First-principles data

With PET-OMAD-S (machine-learned potential), we obtain for C2Ge2Nb3Sn in P3m1, no. 156 a V/N of 17.4 Å³/atom.

Calculations on MnN2Si in Pna2_1, no. 33 with GGA-PBEsol yield a directional harmonic mean hole mass ⟨1/mh*⟩⁻¹ of 1.202 m_0 and a maximum site-projected spin moment of 3.906 μB.

With HSE, we obtain for MgCdZn2S4 in P3m1 (-2% biaxial strain in the (0001) plane) a theoretical lowest direct bandgap of 2.624 eV.

Calculations on CdMgSSe in Pmm2, no. 25 with GGA-PBEsol yield a longest Se–neighbour distance in the first coordination sphere of 2.616 Å.

With r²SCAN, we obtain for Cd3STe2 in I-4m2 (+2% biaxial strain in the (100) plane, other dimensions held) an elastic strain energy of 7.003 meV atom⁻¹ and a mean in-plane normal stress in the tension-positive convention of 1.907 GPa.

With GGA-PBE, we obtain for CaNi6Si4Zr in P6/mmm, no. 191 (with the lattice vectors of CaZrRh6Si4) a theoretical VBM–CBM gap of 0.00 eV.

Calculations on InAsO4 in Cmcm (on the lattice of InVO4) with DFT-LDA (remark: doubtful) yield an average nearest-neighbour interatomic distance of 1.755 Å and a mean distance d_avg of the 4 nearest atoms from the As site of 1.697 Å.

With r2SCAN+rVV10, we obtain for LiAlBr4 in P-4m2 a theoretical VBM–CBM gap of 1.15 eV.